First-principles data

Ta4SnC2As (P-6m2) by rev-vdW-DF2 → DOS near EF (about ±0.2 eV) 0.414 states/eV per atom
Hf2ZnN (R-3m), (0001) plane strained biaxially by -2.4% by GGA-PBEsol → DOS near EF (about ±0.2 eV) 0.462 states/eV per atom, avg. Fermi velocity vF 4.293 10⁵ m/s, E(ε) − E(0) 16.12 meV/atom, mean biaxial stress (tension positive) -7.149 GPa